First-principles data

Q: What does r2SCAN ΔSCF give for an In atom (with a share of the trapped electrons; neighbours O at 2.17, 2.23, 2.25 and 2.35 Å; nearest metal Ga at 2.70 Å; 1.94 Å from the defect) at an O vacancy (charge 0; the missing O was bonded to 1 In, 1 Ga and 1 Zn; nearest metals Ga at 1.5 Å, In at 1.9 Å, Zn at 3.0 Å, Zn at 3.4 Å and Zn at 3.7 Å) in InGaZnO4 (amorphous, low density, 5.24 g/cm³) (remark: not checked against measurements; a learned potential made the glass)?
A: The core-level In 3d binding-energy shift (relative to its element's mean in the defect-free film) is 0.20 eV.

Task: estimate the LAK ΔSCF on r2SCAN geometries result for an In atom (neighbours O at 2.07, 2.10, 2.11, 2.23 and 2.36 Å; nearest metal In at 3.10 Å; 1.95 Å from the defect) at an O vacancy (charge +2; the missing O was bonded to 2 In and 1 Zn; nearest metals In at 1.9 Å, Zn at 2.0 Å, In at 2.2 Å, In at 3.0 Å and In at 3.2 Å) in amorphous In-Zn oxide (In:Zn = 5:1) (remark: not checked against measurements; a learned potential made the glass; the structure isn't a minimum in HSE06; without the cell's charged background, about 0.2 eV higher per unit of positive charge).
Answer: core-level In 3d binding-energy shift (relative to its element's mean in the defect-free film) 0.24 eV

Q: What does HSE06 ΔSCF on r2SCAN geometries give for an In atom (neighbours O at 1.99, 2.09, 2.15, 2.17 and 2.23 Å; nearest metal Zn at 2.93 Å; 2.33 Å from the defect) at an O vacancy (charge +2; the missing O was bonded to 3 In and 1 Zn; nearest metals In at 2.3 Å, In at 2.3 Å, Zn at 2.6 Å, In at 2.6 Å and In at 3.7 Å) in a-InGaZnO (In:Ga:Zn = 5:1:3) (remark: not checked against measurements; a learned potential made the glass; without the cell's charged background, about 0.2 eV higher per unit of positive charge)?
A: The core-level In 3d binding-energy shift (relative to its element's mean in the defect-free film) is 0.15 eV.

Task: estimate the HSE06 ΔSCF on r2SCAN geometries result for an In atom (neighbours O at 2.06, 2.16, 2.16, 2.18 and 2.28 Å; nearest metal Ga at 3.16 Å; 2.3 Å from the defect) at an O vacancy (charge +2; the missing O was bonded to 2 In, 1 Ga and 1 Zn; nearest metals In at 2.1 Å, In at 2.3 Å, Ga at 2.4 Å, Zn at 2.9 Å and Ga at 3.3 Å) in a-InGaZnO (In:Ga:Zn = 3:1:2) (remark: not checked against measurements; a learned potential made the glass; includes a lasting rearrangement of the glass; without the cell's charged background, about 0.2 eV higher per unit of positive charge).
Answer: core-level In 3d binding-energy shift (relative to its element's mean in the defect-free film) 0.34 eV

Task: estimate the r2SCAN ΔSCF result for an In atom (with a share of the trapped electrons; neighbours O at 2.12, 2.15, 2.28, 2.28 and 2.44 Å; nearest metal In at 3.09 Å; 2.09 Å from the defect) at an O vacancy (charge 0; the missing O was bonded to 3 In; nearest metals In at 1.7 Å, In at 2.1 Å, In at 2.3 Å, In at 3.3 Å and In at 4.0 Å) in a-In2O3 (remark: not checked against measurements; a learned potential made the glass; the structure isn't a minimum in HSE06; it may ionize in a larger cell).
Answer: core-level In 3d binding-energy shift (relative to its element's mean in the defect-free film) -0.07 eV

Task: estimate the r2SCAN ΔSCF result for an In atom (neighbours O at 2.04, 2.07, 2.12, 2.15 and 2.18 Å; nearest metal In at 3.14 Å; 2.37 Å from the defect) at an O vacancy (charge +2; the missing O was bonded to 2 In and 1 Ga; nearest metals In at 2.4 Å, Ga at 2.6 Å, Ga at 2.8 Å, In at 3.0 Å and Ga at 3.2 Å) in a-InGaZnO (In:Ga:Zn = 1:2:1) (remark: not checked against measurements; a learned potential made the glass; without the cell's charged background, about 0.2 eV higher per unit of positive charge).
Answer: core-level In 3d binding-energy shift (relative to its element's mean in the defect-free film) 0.00 eV

Task: estimate the r2SCAN ΔSCF on HSE06 geometries result for an In atom (bonded to 5 O at 2.04 to 2.27 Å; 2.3 Å from the defect's centre; 3.4 Å into the amorphous InGa3Zn2O8 from the interface) at an O vacancy (charge +2; 4.1 Å into the amorphous InGa3Zn2O8 from the interface) in a stack of amorphous InGa3Zn2O8 capped with amorphous HfO2 (remark: atoms' shifts narrowly missed their lab check; one small model of the interface; includes a wider rearrangement of the stack; atoms move off their sites).
Answer: core-level In 3d binding-energy shift (relative to the same atom without the defect) 1.01 eV

Q: What does r2SCAN ΔSCF give for an In atom (neighbours O at 2.03, 2.07, 2.09, 2.23 and 2.27 Å; nearest metal Zn at 3.08 Å) in a-InGaZnO (In:Ga:Zn = 3:2:1) (defect-free, quenched sample 2) (remark: not checked against measurements; a learned potential made the glass)?
A: The core-level In 3d binding-energy shift (relative to its element's mean in the defect-free film) is -0.11 eV.

Q: What does r2SCAN ΔSCF give for an In atom (with a share of the trapped electrons; neighbours O at 2.16, 2.17, 2.31 and 2.36 Å; nearest metal In at 3.04 Å; 2.89 Å from the defect) at interstitial H (charge -1; as a hydroxyl; nearest metals In at 2.3 Å, Zn at 2.3 Å, In at 2.4 Å, In at 2.5 Å and In at 2.9 Å) in amorphous In-Zn oxide (In:Zn = 2:1) (remark: not checked against measurements; a learned potential made the glass; it may ionize in a larger cell; metals trap two of the electrons, and in HSE06 such forms are almost never as stable as charge +1; includes a lasting rearrangement of the glass; without the cell's charged background, about 0.2 eV higher per unit of positive charge)?
A: The core-level In 3d binding-energy shift (relative to its element's mean in the defect-free film) is -0.65 eV.

Q: What does r2SCAN ΔSCF give for an In–vacancy defect pair (InZn–VZn) in B4 zinc monoxide (charge -1, atom: In with 4 O at 1.99 to 2.20 Å, part of the defect) (remark: such values missed their lab check, which had only other elements)?
A: The core-level In 3d binding-energy shift (relative to In on Zn's site at charge +1) is -1.05 eV, the initial-state part of the In 3d shift (relative to In on Zn's site at charge +1) is -1.06 eV and the final-state (screening) part of the In 3d shift (relative to In on Zn's site at charge +1) is 0.01 eV.

Task: estimate the r2SCAN ΔSCF result for a random atom in amorphous In-Zn oxide (In:Zn = 1:2) (defect-free) (remark: not checked against measurements; a learned potential made the glass).
Answer: core-level In 3d binding-energy shift (relative to its element's mean in the defect-free film, mean over 4 sites) 0.01 eV, core-level In 3d binding-energy shift (relative to its element's mean in the defect-free film, lowest of 4 sites) -0.20 eV, core-level In 3d binding-energy shift (relative to its element's mean in the defect-free film, highest of 4 sites) 0.22 eV, scatter (1σ) of the core-level In 3d binding-energy shift (over 4 sites) 0.20 eV, core-level O 1s binding-energy shift (relative to its element's mean in the defect-free film, mean over 16 sites) 0.04 eV and core-level O 1s binding-energy shift (relative to its element's mean in the defect-free film, lowest of 16 sites) -0.41 eV

Task: estimate the LAK ΔSCF on r2SCAN geometries result for an In atom (neighbours O at 2.05, 2.09, 2.11, 2.14 and 2.20 Å; nearest metal Zn at 2.95 Å) in a-InGaZnO (In:Ga:Zn = 1:1:2) (defect-free, quenched sample 5) (remark: not checked against measurements; a learned potential made the glass).
Answer: core-level In 3d binding-energy shift (relative to its element's mean in the defect-free film) -0.03 eV

Task: estimate the HSE06 ΔSCF on r2SCAN geometries result for an In atom (with a share of the trapped electrons; neighbours O at 2.12, 2.31, 2.34, 2.37 and 2.48 Å; nearest metal In at 2.98 Å; 1.89 Å from the defect) at an O vacancy (charge 0; the missing O was bonded to 3 In; nearest metals In at 1.7 Å, In at 1.9 Å, In at 2.6 Å, Ga at 3.4 Å and Ga at 3.5 Å) in indium gallium oxide (amorphous, 1 In per 1 Ga) (remark: not checked against measurements; a learned potential made the glass).
Answer: core-level In 3d binding-energy shift (relative to its element's mean in the defect-free film) -0.16 eV

Task: estimate the HSE06 ΔSCF on r2SCAN geometries result for an In atom (with a share of the trapped electrons; neighbours O at 2.13, 2.23, 2.26, 2.26 and 2.31 Å; nearest metal In at 2.75 Å; 2.09 Å from the defect) at an O vacancy holding one H (charge -1; as H on metal; the missing O was bonded to 3 In; nearest metals In at 1.4 Å, In at 2.1 Å, In at 2.3 Å, Zn at 2.9 Å and Zn at 3.3 Å) in a-InGaZnO (In:Ga:Zn = 4:2:3) (remark: not checked against measurements; a learned potential made the glass; it may ionize in a larger cell; metals trap two of the electrons, and in HSE06 such forms are almost never as stable as charge +1; without the cell's charged background, about 0.2 eV higher per unit of positive charge).
Answer: core-level In 3d binding-energy shift (relative to its element's mean in the defect-free film) -0.83 eV

Task: estimate the PBEsol ΔSCF on r2SCAN geometries result for an In–Se defect pair (InSi–SeSi) in diamond cubic elemental silicon (charge +1, atom: In with 3 Si at 2.50 Å and 1 Se at 2.77 Å, part of the defect) (remark: such values missed their lab check, which had only other elements; one k-point can split like atoms by about 0.3 eV).
Answer: core-level In 3d binding-energy shift (relative to In on Si's site at charge -1) 1.12 eV

Q: What does LAK ΔSCF on r2SCAN geometries give for the metal atom (of those within 4 Å) whose 1s level changes most at interstitial H (charge +1) in a-InGaZnO (In:Ga:Zn = 2:2:1) (remark: not checked against measurements; a learned potential made the glass; without the cell's charged background, about 0.2 eV higher per unit of positive charge; some sites include a lasting rearrangement of the glass)?
A: The core-level In 3d binding-energy shift (relative to its element's mean in the defect-free film, lowest of 11 sites where that is In) is -0.21 eV, the core-level In 3d binding-energy shift (relative to its element's mean in the defect-free film, highest of 11 sites where that is In) is 0.72 eV, the core-level In 3d binding-energy shift (relative to its element's mean in the defect-free film, mean over the 7 sites where it's bonded to 5 O) is 0.37 eV, the core-level In 3d binding-energy shift (relative to its element's mean in the defect-free film, mean over the 4 sites where it's bonded to 6 O) is 0.02 eV, the core-level Zn 2p binding-energy shift (relative to its element's mean in the defect-free film, mean over 10 sites where that is Zn) is 0.11 eV and the core-level Zn 2p binding-energy shift (relative to its element's mean in the defect-free film, lowest of 10 sites where that is Zn) is -0.33 eV.